Computed values

| crystal | case | method | remark | log10 of the backward rate constant in s⁻¹, including ZPE correction, at 125 °C | log10 of the backward rate constant in s⁻¹, including ZPE correction, at 400 °C |
|---|---|---|---|---|---|
| threefold-coordinated Si atom with one dangling bond and three Si neighbours, near the interface between HfO2 and Si(001) | 0.6 Å into the Si from interface 1, the upper (001) face of Si against HfO2, total charge 0, reaction: Si• + NH3 → Si-NH2 + H | LC-ωPBE + transition-state theory with a kT/h prefactor | one path at one site in one model; the bonds that change differ from those named; the released atom ends up bonded, not free; the products have a lower arrangement; not checked against measurements | 3.9 | 7.8 |
| SiO2 on (001)-oriented Si (structure model 3) | Si dangling bond (backed by three Si, a centre of the Pb family) near the interface, 0.9 Å into the Si from interface 1, total charge 0, reaction: Si-H + HF → Si-F + H2 | HISS + transition-state theory with a kT/h prefactor | one path at one site in one model; the products have a lower arrangement; not checked against measurements | -13.6 | -2.5 |
| a regular Si-Si bond near the interface of SiO2 on Si0.75Ge0.25(001) strained to Si | 1.6 Å into the Si0.75Ge0.25 from interface 1, total charge 0, reaction: Si-Si + H2S → Si-SH + H-Si | HSE06 + transition-state theory with a kT/h prefactor | one path at one site in one model; an end point may not be fully relaxed; more than one step, with one saddle converged; the products have a lower arrangement; not checked against measurements | -0.5 | 5.2 |
| interfacial Si dangling bond with two Si and one Ge neighbours at HfO2/SiO2 on Si0.5Ge0.5(001) coherently strained to Si | 0.5 Å into the Si0.5Ge0.5 from interface 1, the upper (001) face of Si0.5Ge0.5 against SiO2, total charge 0, reaction: Si-H → bare Si + H in a nearby bond | r2SCAN + transition-state theory with a kT/h prefactor | one path at one site in one model; the products have a lower arrangement; the same calculation in HSE06 missed its lab check | 5.8 | 9.0 |
| a Si dangling bond (backed by three O) near the interface of SiO2 on Si0.5Ge0.5(001) strained to Si | 3.6 Å into the amorphous SiO2 from interface 2, total charge 0, reaction: Si-Cl + H2O → Si-OH + HCl | RPBE + transition-state theory with a kT/h prefactor | one path at one site in one model; not checked against measurements | -4.2 | 3.0 |